At the r2SCAN+rVV10 level, Hg3Cs2I8 in Cm (remark: without LO-TO splitting) shows a highest zone-center phonon frequency of 158 cm-1.
At the DFT (r2SCAN) level, ZrY2O5 in C2/c shows a density of 5.30 g/cm³, an energy above competing phases of 85 meV/atom and a cohesive energy of 7.28 eV/atom.
According to HSE06+D3, tribromofluoromethane in Pnma has a computed band gap of 4.8 eV.
At the DFT (r2SCAN) level, the ordered Ta0.3Nb0.7 (110) surface in C2/m shows a surface energy of 2.5 J/m2.
According to linear response in r2SCAN, RhCaBa2 in C2/m (spin-orbit: if heavy) has an electron-phonon coupling λ in r2SCAN, with any correction for spin-orbit coupling of 0.24.
At the r2SCAN+rVV10 level, AlSiTe in R-3m shows a lattice thermal conductivity in its best direction at 300 K by the Boltzmann equation in r2SCAN of 31.46 W/(m K) and a rise in the lattice thermal conductivity in r2SCAN with dispersion forces at 300 K with one isotope of each element of 12.02 %.
At the DFT (r2SCAN) level, SrAs2O6 in P6_3/mcm shows a bulk modulus of 125 GPa.
At the DFT (r2SCAN) level, GaNi2Mg3 in Fd-3m shows a formation energy of -0.3 eV/atom.
At the DFT (r2SCAN) level, Ti4C3N in R-3m shows a width of the hyperbolic range of photon energy of 0.00 eV, a chroma C* of 5, a lightness L* of 71, a redness a* of -4, a yellowness b* of -3 and a least plasma energy over polarisations of 3.58 eV.
According to Boltzmann equation in r2SCAN, with Ca's mass set to 24.3, Ca3ZnS4 in P-43m (temperature: 300, mass of: Ca, mass: 24.3) has a mean lattice thermal conductivity at 300 K by the Boltzmann equation in r2SCAN, with one element's mass changed of 5.67 W/(m K), a lattice thermal conductivity in its best direction at 300 K by the Boltzmann equation in r2SCAN, with one element's mass changed of 5.67 W/(m K), a lattice thermal conductivity in its worst direction at 300 K by the Boltzmann equation in r2SCAN, with one element's mass changed of 5.67 W/(m K), a ratio of the best direction's lattice thermal conductivity to the worst's at 300 K by the Boltzmann equation in r2SCAN, with one element's mass changed of 1.00, a mean lattice thermal conductivity with one isotope of each element at 300 K by the Boltzmann equation in r2SCAN, with one element's mass changed of 5.74 W/(m K) and a mean width of the phonons, as a share of their frequency, at 300 K by the Boltzmann equation in r2SCAN, with one element's mass changed of 1.57 %.
At the Boltzmann equation in r2SCAN level, FeMn3S6 in R-3 shows a share of the lattice thermal conductivity that is tunnelling between modes at 300 K by the Boltzmann equation in r2SCAN of 17.41 % and a mean width of the phonons, as a share of their frequency, in r2SCAN at 300 K of 5.2 %.
At the DFT (PBEsol) level, NiGa5 in I4/mcm shows a volume of 16 Å³/atom.